| compound | system | functional | remark | result |
|---|---|---|---|---|
| gaseous Mn(OH)2 | name: dihydroxomanganese | G0W0@ωB97X-D3(BJ)//ωB97X-D3(BJ) | not checked against measurements | binding energy of occupied level 1 (counted from the highest, with levels of like energy grouped) 10.0 eV; binding energy of occupied level 2 (counted from the highest, with levels of like energy grouped) 10.5 eV; binding energy of occupied level 3 (counted from the highest, with levels of like energy grouped) 11.0 eV; binding energy of occupied level 4 (counted from the highest, with levels of like energy grouped) 11.3 eV; binding energy of occupied level 5 (counted from the highest, with levels of like energy grouped) 11.7 eV; binding energy of occupied level 6 (counted from the highest, with levels of like energy grouped) 12.1 eV |
| breaking of the germanium–silicon bond of GeH(SiH₃)₂-SiH₃, a cluster mimicking SiGe, by the F⁻ anion with the NH₄⁺ cation in water | 3 further explicit waters, etchant at 1 mol/L, its parts already together, direct path with no adduct | r²SCAN-D4/SMD//B3LYP-D4 | this method missed its lab check | Gibbs energy of the reactant complex relative to the separated reactants (25 °C) 27.5 kJ/mol; Gibbs energy of the first transition state relative to the separated reactants (Ge-F forms, Ge-O forms and Ge-Si breaks, 25 °C) 183.0 kJ/mol; Gibbs energy of the intermediate relative to the separated reactants (with the bond broken and a new group on the center, 25 °C) 179.2 kJ/mol; Gibbs energy of the second transition state relative to the separated reactants (H transfer, 25 °C) 169.1 kJ/mol; Gibbs energy of the product complex relative to the separated reactants (25 °C) 61.0 kJ/mol |
| prereactive complex in the gas-phase abstraction reaction of RuCl₄ with CH₃ forming RuCl₃ and CH₃Cl | doublet | ωB97X-D3(BJ) | a ground state's spin is unsure | entropy at 298 K and 1 bar relative to the separated reactants -141.5 J/(mol K) |
| SrTiO₃ with an amorphous structure | reaction Sr-O + HF → Sr-F + H-O of one molecule with one Sr-O bond, at one 2.66 Å bond picked for a low transition state, with the attacked Sr bonded to 7 O, and the leaving O to 1 Ti and 3 Sr at angles of 81°, 107° and 136° to the bond | rev-vdW-DF2 on r²SCAN+rVV10 geometries | the same calculation in r2SCAN+rVV10 missed its lab check on reaction energies; a learned potential made the glass; other bonds change too; the search is unsure in glasses with a metal; the molecule falls apart with no barrier; the attacked bond doesn't fully break | reaction energy (from the free gas and the empty glass, negative if favourable) -1.34 eV |
| tetragonal (P42/nmc) Hf0.5Zr0.5O2 with Ga on 3.12% of the cation sites, Sc on 3.12% of the cation sites and compensating vacancies on 1.56% of the O sites | stress-free, one quasi-random Hf15Zr15GaScO63 cell | r²SCAN | the same calculation in r2SCAN+rVV10 missed its lab check; the tetragonal cell is distorted, and is tetragonal only on average | mean static permittivity (at fixed strain) 45.9; lowest principal static permittivity (at fixed strain) 19.5; middle principal static permittivity (at fixed strain) 43.3; highest principal static permittivity (at fixed strain) 74.7 |
| H₂* + I* → HI* + H* on Al/Sc-terminated Al₃Sc(111) with an I precoverage of 6.0 per nm² | 1.16 nm² cell | rev-vdW-DF2 | not checked against measurements | reaction energy (each species adsorbed separately) 0.67 eV |
| cubic ZnS | substitutional In impurity at the Zn site (In_Zn) | r²SCAN | - | unpaired electrons (charge +1) 0.0; unpaired electrons (charge 0) 1 |
| monoclinic Ga₂O₃ | In-Mg pair (In_Ga–Mg_Ga), charge -1, on the Ga site with 6 O at 1.94 to 2.07 Å | r²SCAN | such values missed their lab check | initial-state O 1s binding-energy shift from the perfect crystal (mean over 2 atoms 1.4 Å from the defect's centre) -0.86 eV; initial-state O 1s binding-energy shift from the perfect crystal (one atom 2.4 Å from the defect's centre) -1.00 eV; initial-state O 1s binding-energy shift from the perfect crystal (one atom 2.5 Å from the defect's centre) -0.46 eV; initial-state O 1s binding-energy shift from the perfect crystal (one atom 2.6 Å from the defect's centre) -0.80 eV; initial-state O 1s binding-energy shift from the perfect crystal (one atom 2.7 Å from the defect's centre) -0.40 eV; initial-state O 1s binding-energy shift from the perfect crystal (one atom 3.2 Å from the defect's centre) -1.00 eV |